crystal & space group & functional & result \\
\hline
Fe2Ti2O7 & C2/m & r2SCAN+U & distance to the next valence band of its spin 0.08 eV \\
CaMn3Al9 & C2/m & r²SCAN & states at the Fermi level per eV per atom of its element (Ca 3d) 0.29; states at the Fermi level per eV per atom of its element (Mn 3d) 0.67; states at the Fermi level per eV per atom of its element (Al 3p) 0.21 \\
C20H26CoF8N4O10 & P-1 & r2SCAN+rVV10 & elastic constant (C45) -0.3 GPa; elastic constant (C46) -1.1 GPa; elastic constant (C56) 1.4 GPa \\
Br4 Pb1 Ra1 & P4/mmm & HSE06 & calculated least direct gap 3.68 eV; calculated band gap with spin-orbit coupling 3.07 eV; calculated least direct gap with spin-orbit coupling 3.07 eV \\
Mn2 Pt1 Zr6 & Immm & r²SCAN & sizes of spin moments (with spin-orbit coupling, Zr) 0.27 μB; sizes of spin moments (with spin-orbit coupling, Mn) 2.73 μB; net spin moment (with spin-orbit coupling) 2.37 μB per formula unit \\
CaIrSi2 & Cmcm & r²SCAN & formation energy -0.8 eV per atom \\
Co2 Hf1 Ir2 Ti1 Zn2 & P4̄m2 & r²SCAN & electrons per atom (filled shells, Hf 5d) 3.3; band centre from the Fermi level (filled shells, Hf 5d) -2.98 eV; electrons per atom (filled shells, Ti 3d) 2.9; band centre from the Fermi level (filled shells, Ti 3d) -2.37 eV; electrons per atom (filled shells, Co 3d) 7.9; band centre from the Fermi level (filled shells, Co 3d) -1.77 eV \\
C₉H₁₄F₅PSe & P1̄ & r2SCAN+rVV10 & mean Bader charge (C) 0.16 e; mean Bader charge (H) 0.03 e; mean Bader charge (P) 1.89 e; mean Bader charge (Se) -0.48 e; mean Bader charge (F) -0.66 e \\
Co1 Np2 Rb1 S4 & Cmcm & r²SCAN & states at the Fermi level per eV per atom of its element (Co 3d) 0.70; states at the Fermi level per eV per atom of its element (Np 6d) 0.14; states at the Fermi level per eV per atom of its element (Np 5f) 0.19; states at the Fermi level per eV per atom of its element (S 3p) 0.047 \\
Ge1 N1 O1 Tl1 & Pca2₁ & r2SCAN+rVV10 shifted to the HSE06 gap & refractive index at 589 nm (along a) 2.42; refractive index at 589 nm (along b) 2.46; refractive index at 589 nm (along c) 2.49 \\
Cu3 O8 P2 & P3̄m1 & r²SCAN & electron mass (in the ab plane) 11 m_e; electron mass (along c) 30 m_e \\
UTcC2 & Pnma & r²SCAN & elastic constant (C11) 426 GPa; elastic constant (C12) 148 GPa; elastic constant (C13) 202 GPa; elastic constant (C22) 378 GPa; elastic constant (C23) 182 GPa; elastic constant (C33) 474 GPa \\
Al8 Ca3 La1 & R3m & r²SCAN & resistivity times mean free path along worst axis 20.3 ×10⁻¹⁶ Ω m² \\
Y2Co7 & R-3m & r²SCAN & density 7.57 g/cm³ \\
C₁₂H₁₆Fe₂N₄O₂S₂ & Cc & r2SCAN+rVV10 & energy above hull 294 meV/atom; cohesive energy 4.59 eV/atom; density 1.71 g/cm³ \\
BiCuSnSe3 & P21/m & r2SCAN+rVV10 & density 6.90 g/cm³ \\
Au6Zn12Sn & R-3m & r²SCAN & states at the Fermi level per eV per atom of its element (Au 5d) 0.042; states at the Fermi level per eV per atom of its element (Zn 3d) 0.006; states at the Fermi level per eV per atom of its element (Sn 5s) 0.013; states at the Fermi level per eV per atom of its element (Sn 5p) 0.69 \\
Cu1 Sr1 Te3 Y1 & P2₁/m & r2SCAN+rVV10 & elastic constant (C44) 19.5 GPa; elastic constant (C55) 19.2 GPa; elastic constant (C66) 35.9 GPa; elastic constant (C15) -1.9 GPa; elastic constant (C25) -2.4 GPa; elastic constant (C35) 1.7 GPa \\
Sc3MoO6 & R-3 & r2SCAN+U & elastic constant (C15) 4.0 GPa \\
Ni1 Pt3 Si4 & P2₁/m & r²SCAN & unscreened plasma energy of free electrons 4.41 eV; least unscreened plasma energy over polarisations 3.70 eV; lowest plasmon 20.77 eV; sunlight absorbed by an opaque piece 50 %; daylight through a 10 nm film 29 %; width of hyperbolic range 0.00 eV \\
C9H12O3S & P21 & r2SCAN+rVV10 & gap slope with pressure -106 meV/GPa; calculated gap slope with log volume 1.39 eV; calculated least direct gap slope with log volume 0.88 eV; hydrostatic bulk modulus 13.1 GPa \\
Cl5 Fe1 Sr1 Tl1 & C2/c & r2SCAN+U+rVV10 & calculated band gap 2.9 eV \\
Cu3 Ga1 Zr1 & P2₁/m & r²SCAN & field gradient Vzz (Zr) -2.85 ×10²¹ V/m²; field gradient's asymmetry (Zr) 0.40; quadrupole coupling size (Zr) 12.1 MHz; highest NQR line (Zr) 3.53 MHz; field gradient Vzz (Ga) -4.38 ×10²¹ V/m²; field gradient's asymmetry (Ga) 0.84 \\
C₆H₁₂ClNO₃ & P2₁ & r2SCAN+rVV10 & electrons per atom (filled shells, N 2p) 3.9; band centre from the valence band top (filled shells, N 2p) -7.20 eV; electrons per atom (filled shells, Cl 3p) 5.7; band centre from the valence band top (filled shells, Cl 3p) -0.35 eV \\